Simulation summary

Q: What does DSH give for F6PdTl2 [No. 164]?
A: The theoretical direct gap E_g,dir is 3.674 eV.

Q: What does hybrid DFT (HSE06) give for Cs2K2PSb3Zn4 [No. 8] (+0.8% [001] uniaxial strain)?
A: The theoretical direct gap E_g,dir is 0.743 eV, the strain energy is 0.421 meV/atom and the uniaxial tensile stress (negative in compression) is 0.576 GPa.

Task: estimate the DFT (LDA) result for H8N2S2Si4 [No. 15] (biaxially strained by -3% in the (100) plane).
Answer: theoretical direct gap E_g,dir 3.323 eV

Q: What does hybrid DFT (HSE06) give for Na2PRb [No. 59] (cell parameters taken from CsNa2P)?
A: The theoretical direct gap E_g,dir is 0.667 eV.

Q: What does DFT (r2SCAN) give for Cd2SeTe [Pmn21]?
A: The theoretical direct gap E_g,dir is 0.860 eV.

Q: What does r2SCAN+rVV10 give for 2H-Te2W (-1.5% [11-20] uniaxial strain)?
A: The theoretical direct gap E_g,dir is 1.127 eV.

Q: What does DD-RSH-CAM give for C9H8ClNO3 [No. 2] (at 6 GPa)?
A: The theoretical direct gap E_g,dir is 5.480 eV.

Task: estimate the M06-SX result for AlHg2NaS4 [No. 121].
Answer: theoretical direct gap E_g,dir 2.299 eV